At the HSE06-D3(BJ)//r²SCAN+rVV10 level, the reaction Ru(EtCp)2 → C14H17Ru* + H* (by C-H scission; Ru(EtCp)2 = bis(ethylcyclopentadienyl)ruthenium) at a full inhibitor layer of ethanol (bound by EtOH + OH* → C2H5O* + H2O; 3.4 per nm²), less one molecule per cell, on amorphous MoO3 with 4.1 OH/nm² (model of the native oxide on Mo) (A = 1.46 nm² per cell) (remark: not checked against measurements; one patch of a glass that a learned potential made) shows a reaction energy (from the separated reactants to the adsorbed products) of -1.39 eV.

At the transition-state theory on optB88-vdW//r²SCAN+rVV10 level, the reaction HfCp2Cl2 → C10H9Cl2Hf* + H* (by C-H scission, with the H going to the surface's N; HfCp2Cl2 = dichlorobis(cyclopentadienyl)hafnium) on clean distorted cubic-phase TaN(100) (surface cell area 1.54 nm², p = 10 Pa) (remark: r2SCAN+rVV10 missed its lab check on sticking probabilities; a structure isn't fully relaxed; its electronic state is in doubt; the ideal slab's distortion is peculiar to this cell; with estimated vibrations) shows a log10 of the rate constant of the reaction from the adsorbed state in s⁻¹ (250 °C) of 5.5.

According to transition-state theory on HSE06-D3(BJ)//r²SCAN+rVV10, the reaction O-H* + RuCpEt(CO)2 → O-Ru(C5H5)(CO)2* + C2H6 (RuCpEt(CO)2 = dicarbonyl(cyclopentadienyl)(ethyl)ruthenium) on wurtzite-type CoO(0001) surface with a bridging OH coverage of 5.7 nm⁻² (model of the native oxide of Co) (surface cell area 1.40 nm², p = 10 Pa) (remark: r2SCAN+rVV10 missed its lab check on sticking probabilities; with estimated vibrations) has a log10 of the net rate per site in s⁻¹, ignoring competing reactions (150 °C) of -13.0, a log10 of the net rate per site in s⁻¹, ignoring competing reactions (250 °C) of -10.9, a log10 of the net rate per site in s⁻¹, ignoring competing reactions (350 °C) of -9.4 and a log10 of the net rate per site in s⁻¹, ignoring competing reactions (450 °C) of -8.4.

According to rev-vdW-DF2//r²SCAN+rVV10, an inhibitor layer of (dimethylamino)dimethyl(3,3,3-trifluoropropyl)silane (bound by SiMe2(C2H4CF3)(NMe2) → SiC6H13NF3* + CH3*) on clean (110) surface of tungsten (A = 1.48 nm² per cell) (remark: r2SCAN+rVV10 missed its lab check on layers' densities and losses; this form may be reached only by further steps) has a saturation coverage (until sites run out or further molecules gain over 0.7 eV less than the first) of 1.3 molecules per nm².

At the transition-state theory on rev-vdW-DF2//r²SCAN+rVV10 level, the reaction MoCl5 → MoCl4* + Cl* at a full inhibitor layer of butanethiol (bound by BuSH → C4H9S* + H*; 4.4 per nm²), less one molecule per cell, on bare NiSi(010) surface, indexed in Pnma with b as the shortest axis (surface cell area 1.13 nm², p = 10 Pa) (remark: not checked against measurements; an unconfirmed saddle; the reference layer relaxed to a lower form; the slab has a lower form; with estimated vibrations) shows a Arrhenius activation energy of the reaction from the adsorbed state (400 °C) of 0.25 eV, a log10 of the rate constant of the reaction from the adsorbed state in s⁻¹ (400 °C) of 11.3, a log10 of the reverse rate constant in s⁻¹ (400 °C) of 12.5 and a log10 of the forward rate per site in s⁻¹, ignoring the reverse reaction (400 °C) of 4.1.

According to transition-state theory on HSE06-D3(BJ)//r²SCAN+rVV10 (no better than guessing on published processes), the initial uptake of Si3H8 with no inhibitor on bare Ge(100), with buckled dimers (p(2×2)) versus amorphous SiO2 with 4.1 OH per nm² (precursor at 10 Pa) (remark: r2SCAN+rVV10 missed its lab check on sticking probabilities; first steps on ideal surfaces, not a film's selectivity; one patch of a glass that a learned potential made; the limits are for a further step that takes 1 s or no time; the slab has a lower form; this approach missed its lab check on selectivity) has a lower limit of log10 of the uptake rate on bare Ge over that on SiO2 (600 °C) of 5.8 and a upper limit of log10 of the uptake rate on bare Ge over that on SiO2 (600 °C) of 7.6.

At the transition-state theory on HSE06-D3(BJ)//r²SCAN+rVV10 level, the reaction O-[C3H9Si]* + WF6 → O-WF5* + [C3H9Si]F at a full inhibitor layer of (dimethylamino)trimethylsilane (bound by SiMe3(NMe2) + H* → SiC3H9* + C2H7N; 2.7 per nm²) on a-Al2O3 with a surface OH coverage of 7.2 per nm² (surface cell area 1.11 nm², p = 10 Pa) (remark: not checked against measurements; one patch of a glass that a learned potential made; the slab has a lower form; with estimated vibrations) shows a log10 of the net rate per site in s⁻¹, ignoring competing reactions (250 °C) of -8.6, a log10 of the net rate per site in s⁻¹, ignoring competing reactions (400 °C) of -6.9 and a log10 of the net rate per site in s⁻¹, ignoring competing reactions (550 °C) of -5.9.

At the r²SCAN+rVV10 level, (cyclopentadienyl)tris(dimethylamido)hafnium adsorbed on α-cristobalite SiO2(101) with 4.9 Q³ silanols per nm² (A = 1.63 nm² per cell) (remark: not checked against measurements) shows a molecular adsorption energy (negative if bound) of -1.15 eV.

According to transition-state theory on rev-vdW-DF2//r²SCAN+rVV10, RuO4 adsorbed on a full inhibitor layer of 1-hexyne (bound by BuCCH → C6H9* + ½ H2; 6.3 per nm²) on clean (0001) surface of ruthenium (surface cell area 1.57 nm², p = 10 Pa) (remark: not checked against measurements; the adsorbed precursor is ionized, so this holds only at about one per cell; with estimated vibrations) has a log10 of the equilibrium fractional coverage by the intact molecule, ignoring reactions (250 °C) of -5.5.

At the optB88-vdW//r²SCAN+rVV10 level, Mo(CO)6 adsorbed on a full inhibitor layer of benzenethiol (bound by PhSH → C6H5S* + ½ H2; 2.8 per nm²), less one molecule per cell, on bare TiN(100) (1.78 nm² cell) (remark: not checked against measurements; its electronic state is in doubt) shows a molecular adsorption energy (negative if bound) of -1.08 eV.

At the transition-state theory on HSE06-D3(BJ)//r²SCAN+rVV10 level, the reaction Ge-H* + Hf(NMe2)4 → Ge-NMe2* + HfH(NMe2)3 (Hf(NMe2)4 = tetrakis(dimethylamido)hafnium) on 2×1-reconstructed Ge(100) with both atoms of each dimer terminated by one H apiece (surface cell area 1.28 nm², p = 10 Pa) (remark: r2SCAN+rVV10 missed its lab check on sticking probabilities; a lower path may exist; with estimated vibrations) shows a log10 of the rate constant of the reaction from the adsorbed state in s⁻¹ (250 °C) of 2.8.

At the transition-state theory on rev-vdW-DF2//r²SCAN+rVV10 level, the reaction HfCp(NMe2)3 → C11H22HfN3* + H* (by C-H scission; HfCp(NMe2)3 = (cyclopentadienyl)tris(dimethylamido)hafnium) at a full inhibitor layer of octylphosphonic acid (bound by OctPO3H2 → PC8H18O3* + ½ H2; 5.4 per nm²) on clean (111) surface of copper (surface cell area 1.48 nm², p = 10 Pa) (remark: not checked against measurements; a surface atom is drawn up, over an unknown barrier; from a constrained structure, not a true saddle; its electronic state is in doubt; with estimated vibrations) shows a Arrhenius activation energy of the reaction from the adsorbed state (250 °C) of 4.29 eV, a log10 of the rate constant of the reaction from the adsorbed state in s⁻¹ (250 °C) of -28.6 and a log10 of the reaction probability per collision (250 °C) of -43.9.

According to r²SCAN+rVV10, H2 adsorbed on Cu2O(100) with 5.6 bridging OH per nm² (a model of copper's native oxide), carrying the product of O-H* + Ru(EtCp)(NC4H4) → O-Ru(EtCp)* + pyrrole (A = 1.43 nm² per cell) (remark: not checked against measurements; the precursor's own reaction is doubtful) has a molecular adsorption energy (negative if bound) of -0.12 eV.

According to transition-state theory on rev-vdW-DF2//r²SCAN+rVV10, the reaction Mo(C6H6)(C6H6·H)* + H2 → MoH(C6H6)* + C6H6·H2 on a-Ta2O5:OH (4.7 per nm²) with O-Mo(C6H6)(C6H6·H)* from the O-H* + Mo(C6H6)2 step (surface cell area 1.27 nm², p = 10 Pa) (remark: not checked against measurements; one patch of a glass that a learned potential made; the slab has a lower form; with estimated vibrations) has a Arrhenius activation energy of desorption of the gaseous product (250 °C) of 1.87 eV and a log10 of the rate constant of desorption of the gaseous product in s⁻¹ (250 °C) of 0.8.

According to ωB97M-V//r²SCAN+rVV10, the reaction [C6H5N]H* + Ru(EtCp)2 → [C6H5N]Ru(EtCp)* + EtCpH (Ru(EtCp)2 = bis(ethylcyclopentadienyl)ruthenium) at a full inhibitor layer of aniline (bound by aniline → C6H6N* + H*; 1.7 per nm²) on bare amorphous HfO2 (1.19 nm² cell) (remark: not checked against measurements; one patch of a glass that a learned potential made) has a transition-state energy (relative to the separated reactants) of 2.76 eV, a reaction energy (from the separated reactants to the adsorbed products) of 1.68 eV and a reaction energy (from the separated reactants to the separated products) of 2.30 eV.

According to transition-state theory on HSE06-D3(BJ)//r²SCAN+rVV10, the reaction O-H* + Hf(NMe2)4 → O-Hf(NMe2)3* + HNMe2 (with further changes of bonds; Hf(NMe2)4 = tetrakis(dimethylamido)hafnium) on GaN(0001) with θ(OH) = 0.75 and θ(H2O) = 0.25 per top-layer Ga atom (surface cell area 1.05 nm², p = 10 Pa) (remark: r2SCAN+rVV10 missed its lab check on sticking probabilities; a lower path may exist; a lower, reacted state exists; the polar slab has an unscreened field; the slab has a lower form) has a Arrhenius activation energy of the reaction from the adsorbed state (250 °C) of 0.26 eV, a log10 of the rate constant of the reaction from the adsorbed state in s⁻¹ (250 °C) of 10.2 and a log10 of the reaction probability per collision (250 °C) of -3.7.

At the ωB97M-V//r²SCAN+rVV10 level, the reaction Ru(C5H5)* + H2 → RuH(C5H5)* + H* (with that H on an atom that held the fragment) on β-Si3N4(0001) with 6.0 OH and 6.0 NH per nm², carrying the product of O-H* + RuCp2 → O-Ru(C5H5)* + CpH (A = 1.50 nm² per cell) (remark: not checked against measurements; a higher saddle may lie on the way; an unconfirmed saddle; the slab has a lower form) shows an activation barrier (from the adsorbed state) of 1.00 eV and a transition-state energy (relative to the separated reactants) of 0.43 eV.

At the rev-vdW-DF2//r²SCAN+rVV10 level, the reaction MoF6 → MoF5* + F* (with one of the surface's O pulled off it and onto the Mo) on a-InGaZnO4 with a surface OH coverage of 6.9 per nm² (A = 1.16 nm² per cell) (remark: r2SCAN+rVV10 missed its lab check on barriers; an approximate top, which may be no true saddle; one patch of a glass that a learned potential made; other bonds change too; the saddle covers only part of the step; the saddle may be that of another motion; the slab has a lower form) shows a transition-state energy (relative to the separated reactants) of -1.70 eV.

According to transition-state theory on r²SCAN+rVV10, the reaction InCp → C5H4In* + H* (by C-H scission; InCp = (cyclopentadienyl)indium) at a full inhibitor layer of (dimethylamino)trimethylsilane (bound by SiMe3(NMe2) → SiC5H14N* + ½ H2; 2.0 per nm²) on clean (110) surface of molybdenum (surface cell area 1.54 nm², p = 10 Pa) (remark: not checked against measurements; a higher saddle may lie on the way; from a constrained structure, not a true saddle; the inhibitors move aside, over an unknown barrier; the top may be a constrained point on the way into the layer; with estimated vibrations) has a log10 of the net rate per site in s⁻¹, ignoring competing reactions (150 °C) of -1.0, a log10 of the net rate per site in s⁻¹, ignoring competing reactions (250 °C) of -0.9 and a log10 of the net rate per site in s⁻¹, ignoring competing reactions (350 °C) of -0.7.

At the transition-state theory on optB88-vdW//r²SCAN+rVV10 level, the reaction [C4H9S]* + HfCl4 → Cl* + [C4H9S]HfCl3 at a full inhibitor layer of butanethiol (bound by BuSH → C4H9S* + ½ H2; 5.7 per nm²) on clean (111) surface of iridium (surface cell area 1.59 nm², p = 10 Pa) (remark: not checked against measurements; from a constrained structure, not a true saddle; the top may be a constrained point on the way into the layer; with estimated vibrations) shows a Arrhenius activation energy of the reaction from the adsorbed state (250 °C) of 2.98 eV, a log10 of the rate constant of the reaction from the adsorbed state in s⁻¹ (250 °C) of -16.1, a log10 of the reverse rate constant in s⁻¹ (250 °C) of -3.9 and a log10 of the reaction probability per collision (250 °C) of -29.9.

At the transition-state theory on r²SCAN+rVV10 level, the reaction Ru(cymene)(chd) → Ru(cymene)* + chd (Ru(cymene)(chd) = (1,3-cyclohexadiene)(p-cymene)ruthenium) on hydroxylated monoclinic ZrO2(-111), with 4.5 bridging OH per nm² (1.33 nm² cell, gas at 10 Pa) (remark: this method missed its lab check on sticking probabilities; a higher saddle may lie on the way; a lower path may exist; an approximate top, which may be no true saddle; crowded by its periodic images; other bonds change too) shows a Arrhenius activation energy of the reaction from the adsorbed state (250 °C) of 2.48 eV, a log10 of the prefactor of the reaction from the adsorbed state in s⁻¹ (250 °C) of 14.3, a log10 of the rate constant of the reaction from the adsorbed state in s⁻¹ (250 °C) of -9.6, a log10 of the reverse rate constant in s⁻¹ (250 °C) of 2.8 and a log10 of the reaction probability per collision (250 °C) of -17.9.

At the rev-vdW-DF2//r²SCAN+rVV10 level, the reaction Ru(dmbd)(CO)3 → RuC9H10O3* (in which the surface's O-H bond parts; Ru(dmbd)(CO)3 = tricarbonyl(2,3-dimethylbutadiene)ruthenium) on hydroxylated h-La2O3(0001) with 10.0 OH nm⁻² (A = 1.20 nm² per cell) (remark: not checked against measurements; the slab has a lower form; the surface has many forms, and lower ones may exist) shows a reaction energy (from the separated reactants to the adsorbed products) of -1.02 eV.

At the transition-state theory on r²SCAN+rVV10 level, MoF6 adsorbed on hydroxylated rutile SnO2(110), with 4.7 terminal OH and 4.7 bridging OH per nm² (1.29 nm² cell, gas at 10 Pa) (remark: not checked against measurements; includes a surface proton's move; sensitive to the slab's thickness) shows a log10 of the equilibrium fractional coverage by the intact molecule, ignoring reactions (250 °C) of -1.5.

According to optB88-vdW//r²SCAN+rVV10, bis(cyclopentadienyl)ruthenium adsorbed on H-terminated Si(110) (one H per top-layer Si atom) (A = 1.25 nm² per cell) (remark: not checked against measurements) has a molecular adsorption energy (negative if bound) of -0.55 eV.